crystal	space group	case	theory	remark	result
InGeSbTe4	I-4m2	-	DFT (r2SCAN)	-	D(E) averaged from about 0.2 eV below to about 0.2 eV above EF 0.311 states/eV per atom
NiGeS2	P-3m1	at the lattice parameters of NiPtS2	LAK	-	D(E) averaged from about 0.2 eV below to about 0.2 eV above EF 0.574 states/eV per atom; average vF 4.347 10⁵ m/s
ordered W0.8Mo0.2N	P-6m2	-1.6% biaxial strain parallel to (0001)	DFT (PBEsol)	doubtful	D(E) averaged from about 0.2 eV below to about 0.2 eV above EF 0.548 states/eV per atom; strain energy Es 11.79 meV/atom
IrCoHfSi2	Cmme	-	DFT (PBEsol)	-	D(E) averaged from about 0.2 eV below to about 0.2 eV above EF 0.451 states/eV per atom; near-EF spin polarization 7.60 %; max. atomic spin moment ms 0.197 μ_B